ωB97M-V//ωB97X-D3(BJ) gives the reaction CrOCl3⁺(g) → CrCl3⁺(g) + O(g) (remark: not checked against measurements; unsure, as CCSD(T) disagrees; the double hybrid and the other functionals disagree) a 0 K dissociation energy of 3.65 eV.
PBEsol gives Er-doped, O-deficient anatase TiO2 (2 Er_Ti + 1 V_O in 12 f.u.) (lowest arrangement found, stress-free, space group P1, the ideal anatase cell's axes a ≤ b) (remark: not checked against measurements) a lattice parameter along the a axis of 3.782 Å, a b of 3.882 Å, a cell parameter along the c axis of 9.989 Å, a volume per f.u. of 36.65 Å3 and a maximum absolute deviation of the lattice angles α, β, γ from 90° of 0.5 °.
ωB97X-D3(BJ) gives gaseous SnH3(SH)⁻ (doublet, anion of: trihydrido(sulfanyl)tin) a zero-point energy of 0.706 eV, a lowest harmonic vibrational wavenumber of 138 1/cm and a highest harmonic frequency of 2753 1/cm.
r2SCAN+rVV10 gives the reaction Cl* + MoO2Cl2 → MoO2Cl3* (bound by one of its O in the place of that Cl) on Si(100)-(2×1), with one Cl on each dimer atom (1.18 nm² cell) (remark: not checked against measurements) a ΔE_r for forming the adsorbed products from the non-interacting reactants of -0.40 eV.